DFT results

Calculations on cyclo[C(CH$_3$)CH(SiI$_2$)CHCHCH] adsorbed on the mixed Sc/Si termination of ScSi(010), axes labelled c < a < b with rev-vdW-DF2 (remark: some starts fell apart, so it may be short-lived) yield a longest Si-I bond length within the adsorbate of 2.80 Å.